Calculated properties

HSE06 hybrid DFT predicts that RbPBr6 in C2/m has an electron effective mass of 0.69 electron masses.

DFT-LDA predicts that Al1 As3 In3 Sb1 in Pmm2 (pressure: 2 GPa) (remark: doubtful: the gap is so narrow that the bands may be crossed or inverted) has a theoretical smallest direct gap of 0.064 eV.

HSE06 hybrid DFT gives Co3 Si1 in P6$_3$/mmc (under uniaxial strain of +2.4% in the [0001] direction, other dimensions fixed) a density of states within about 0.2 eV of the Fermi level of 0.494 states/eV per atom, an energy relative to the unstrained cell of 9.079 meV/atom and a uniaxial stress, positive in tension of 11.98 GPa.

PET-MAD-S 1.6 (machine-learned potential) predicts that Ba3SeTe2 in Immm has a lowest optical phonon at the zone centre (negative if imaginary) of 57.94 cm⁻¹.

LC-ωPBE+SOC predicts that chalcopyrite MgGeP$_2$ (+2.25% [100]/[001] shear strain) has a lowest optical phonon at the zone centre (negative if imaginary) of 126.8 cm⁻¹.

GGA-PBEsol gives In4Sb3P in P-43m a mean lattice thermal conductivity at 300 K of 9.203 W/(m K) and a mean lattice thermal conductivity at 300 K with a single isotope of each element of 9.233 W/(m K).

MACE-MPA-0 (machine-learned potential) gives B2 Ba1 O6 Y1 in R$\bar{3}$ a lowest optical phonon at the zone centre (negative if imaginary) of 40.81 cm⁻¹.

r2SCAN meta-GGA gives As1 Cu1 V1 in P4/nmm a lattice constant a of 3.705 Å, a lattice constant c of 6.196 Å, a density of 7.397 g/cm³, a mean distance to the nearest neighbour of 2.496 Å and a mean distance from Cu to its 9 nearest neighbours of 2.639 Å.

optB88-vdW predicts that Rh1 Sn2 in I4/mcm has a density of states within about 0.2 eV of the Fermi level of 0.397 states/eV per atom.

PBEsol+DMFT predicts that Ga1 V1 Zn2 in C2/m has a theoretical band gap of 0.00 eV.

TM predicts that Ag3 Sr1 Zn2 in P6/mmm has a density of states within about 0.2 eV of the Fermi level of 0.294 states/eV per atom.

GGA-PBEsol predicts that Ge1 O12 Si2 Sn1 Sr4 in P1 has a formation energy of -2.63 eV per atom.

r2SCAN meta-GGA predicts that Fe1 Pd1 Re1 in P3m1 (remark: not the ground state; doubtful) has a volume of 13.3 Å³ per atom.

GGA-PBEsol predicts that Mg2 N2 Ni1 in C2/m has a formation energy of -0.45 eV per atom.

GGA-PBEsol predicts that Cs6 O1 Te2 in Fm$\bar{3}$m has a hole mass (harmonic mean over directions) of 0.532 m_e, a shear modulus (Hill average) of 8.73 GPa, a Young's modulus (Hill average) of 21.47 GPa, an elastic constant C11 of 24.25 GPa and an elastic constant C12 of 7.69 GPa.

SevenNet-l3i5 (machine-learned potential) gives Ba1 Ge1 Pd2 in R$\bar{3}$m an elastic constant C44 of 12.10 GPa, a Poisson's ratio (Hill average) of 0.374, a longitudinal speed of sound in a polycrystal of 3.615 km/s, a transverse speed of sound in a polycrystal of 1.621 km/s and an elastic Debye temperature of 187.6 K.